First-principles data

We ran transition-state theory on HSE06-D3(BJ)//r2SCAN+rVV10 on the reaction O-HfBr3* + H → O-HfBr2* + HBr (ligand's removal by a hydrogen atom; following O-H* + HfBr4 → O-HfBr3* + HBr; the grafted Hf is bonded to one O and one OH of the surface) on α-cristobalite SiO2(101) with 4.9 single silanols per nm² (1.63 nm² cell) (remark: not checked against measurements; a lower path may exist; the products lie above the transition state) and found that its base-10 logarithm of the per-site rate (s⁻¹, per free site) of barrier crossing from the gas at 1 Torr and 100 °C is -3.9, its base-10 logarithm of the per-site rate (s⁻¹, per free site) of barrier crossing from the gas at 1 Torr and 200 °C is -2.1, its base-10 logarithm of the per-site rate (s⁻¹, per free site) of barrier crossing from the gas at 1 Torr and 300 °C is -0.8 and its base-10 logarithm of the per-site rate (s⁻¹, per free site) of barrier crossing from the gas at 1 Torr and 400 °C is 0.0.

We ran LAK on r2SCAN geometries on a Zn atom (neighbours O at 1.92, 1.97, 2.00 and 2.05 Å; H at 1.73 Å; nearest metal In at 2.93 Å; 1.73 Å from the defect) at interstitial H (charge 0; as H on metal; nearest metals Zn at 1.7 Å, In at 1.9 Å, In at 2.8 Å, Zn at 2.9 Å and Zn at 3.0 Å) in amorphous 3:1:2 indium-gallium-zinc oxide (remark: a learned potential made the glass; the structure isn't a minimum in HSE06; the isotropic part lacks core polarization; this form is never the stable one in HSE06) and found that its isotropic ⁶⁷Zn hyperfine coupling constant is -48.4 MHz, its ⁶⁷Zn hyperfine principal value (smallest in magnitude) is -30.0 MHz, its ⁶⁷Zn hyperfine principal value (intermediate in magnitude) is -51.4 MHz and its largest-magnitude principal value of the ⁶⁷Zn hyperfine tensor is -63.9 MHz.

We ran r2SCAN+rVV10 on a surface Si atom (bonded to H and 2 Si, and to C of the adsorbate; 1.5 Å below the adsorbate-free surface's top heavy atom) beside reacted hexafluorobutadiene (split into C4F5 (on Si) and F (on Si)) on Si(100)-(2×1):H,OH with one of each on every dimer and all OH along the same edge of the row (θ = 0.85 nm⁻²) (remark: other products may be lower) and found that its d_Si-H is 1.50 angstrom, its smallest bond length d(Si–Si) is 2.34 angstrom, its longest Si–Si bond length is 2.36 angstrom and its r(Si_surf–C_ads) is 1.89 angstrom.

We ran PBEsol (partly with r2SCAN force constants) + T-matrix and Boltzmann transport on Ga on In's site in zinc-blende InP (F-43m) (neutral, 1e20 defects/cm³) (remark: the same calculation in r2SCAN missed its lab check) and found that its mean phonon-defect scattering rate at 0.5 THz (mass perturbation only) is 0.0091 ns⁻¹, its mean phonon-defect scattering rate at 1 THz (mass perturbation only) is 0.20 ns⁻¹, its mean phonon-defect scattering rate at 1.5 THz (mass perturbation only) is 2.0 ns⁻¹, its mean phonon-defect scattering rate at 2 THz (mass perturbation only) is 15 ns⁻¹ and its mean phonon-defect scattering rate at 3 THz (mass perturbation only) is 17 ns⁻¹.

We ran r2SCAN + harmonic transition-state theory on an N dangling bond (backed by two Si) near the interface of Si4O5N2 on Si(001) (3.7 Å into the amorphous Si4O5N2 from interface 2, total charge 0, reaction: N-H + H′2 → N-H′ + HH′) (remark: one path at one site in one model; only H's modes are counted; no tunnelling; not checked against measurements) and found that its KIE (k_H/k_D) of the forward reaction at 125 °C is 3.3, its KIE (k_H/k_D) of the forward reaction at 400 °C is 2.6, its kinetic isotope effect on the reverse rate constant, k_H/k_D, at 125 °C is 3.7 and its kinetic isotope effect on the reverse rate constant, k_H/k_D, at 400 °C is 2.8.

When gaseous Ni(dmap) (name: (1-dimethylamino-2-propoxo)nickel) is calculated with ωB97X-D3(BJ), the zero-point energy is 4.717 eV.

When the gas-phase reaction NbF5(PH3) → NbF5 + PH3 is calculated with a collision-limit estimate on r2SCAN-D4//PBE0-D3(BJ) (remark: not checked against measurements), the common logarithm of an upper bound on the high-pressure-limit rate constant in s⁻¹ at 200 °C is 12.1 and the common logarithm of an upper bound on the high-pressure-limit rate constant in s⁻¹ at 300 °C is 13.0.

We ran HSE06 ΔSCF on r2SCAN+rVV10 geometries on a surface O atom (bonded to H and Al, and to P of the adsorbate; donating 2 H bonds to O; 0.5 Å above the adsorbate-free surface's top heavy atom) beside intact adsorbed PF5 on α-Al2O3 (0001) (hydroxylated, bridging OH: 15.3 nm⁻²) (θ = 0.73 nm⁻²) (remark: its lab check passed, but had no case like this; at best metastable, as a reacted form is lower; a bond of the surface opens) and found that its O 1s XPS binding energy referred to the vacuum level of the surface before adsorption and calibrated to a single measured peak is 536.95 eV and its O 1s core-level shift with respect to the substrate line is 2.79 eV.

When a neutral Ca atom interacting with a neutral Rh atom in vacuum (lowest-energy state found, with respect to the isolated atoms) is calculated with scalar-relativistic CCSD(T) (remark: not checked against measurements; less sure, as one determinant describes the pair poorly), the interaction energy ΔE_int at 1.8 Å is -0.265 eV and the interaction energy ΔE_int at 2 Å is -1.031 eV.

We ran CCSD(T)//ωB97X-D3(BJ) on the gas-phase dissociative ionization e⁻ + AlCl(NH3) → AlCl + NH3⁺ + 2 e⁻ (remark: not checked against measurements) and found that its thermodynamic threshold energy at 0 K is 10.57 eV.

We ran r2SCAN+rVV10 on beryllium on the tungsten site (Be_W) in tungstenite (WS2) (P6_3/mmc, #194) and found that its r_min(Be–S), charge state q = 0 is 2.03 angstrom and its Be dopant offset from the lattice site at q = 0 is 0.82 angstrom.

When an ordered monolayer of the thiol C4H10S (R-SH → RS* + H*, R = butyl, H* on a surface anion) on bare rutile SnO2(110) (2.33 × 10¹⁴ molecules/cm², 1 per cell) is calculated with r2SCAN+rVV10 on rev-vdW-DF2 geometries (remark: not checked against measurements; sensitive to the slab's thickness), the monolayer formation energy per molecule from the uncoated substrate and the vapor (negative values favorable) is -2.54 eV.

We ran r2SCAN with semicore states on an O atom (bonded to 1 In and 2 Ga at 1.87 to 2.20 Å) in a-InGaZnO4 at a low density of 5.24 g/cm³ (melt-quench model no. 7, without defects) (remark: such values missed their lab check; a learned potential made the glass) and found that its ¹⁷O QCC (C_Q) is 3.16 MHz.

We ran rev-vdW-DF2//r2SCAN+rVV10 on the reaction Hf(MeCp)2Me(OMe) → Hf(MeCp)2(OMe)* + Me* (Hf(MeCp)2Me(OMe) = methoxo(methyl)bis(methylcyclopentadienyl)hafnium) at a full inhibitor layer of (dimethylamino)trimethylsilane (bound by SiMe3(NMe2) → SiC5H14N* + ½ H2; 1.9 per nm²) on clean (0001) surface of ruthenium (A = 1.57 nm² per cell) (remark: not checked against measurements; a product has no bond to the surface, and might desorb; the inhibitors move aside, over an unknown barrier) and found that its reaction energy before product desorption, relative to the separated reactants is 0.43 eV.

We ran r2SCAN (VASP) on Zr substituting for Si at the (0001) triple Shockley-type stacking fault, (5,3) in Zhdanov notation, in SiC (P6_3mc, #186) (polytype 4H, Zhdanov numbers along the outward normal of the Si face, net charge 0) (remark: not checked against measurements) and found that its segregation energy at the site closest to the fault plane (relative to the bulk cubic site, negative if bound) is 0.212 eV and its energy of segregation from the cubic site of the bulk crystal to the preferred site close to the fault (negative when bound) is 0.013 eV.

When the dissociative attachment of a free electron to WCl6 (gas phase, products WCl5⁻ and Cl) is calculated with CCSD(T)//ωB97X-D3(BJ) (remark: not checked against measurements; a large triples correction), the thermodynamic threshold energy at 0 K is -1.39 eV.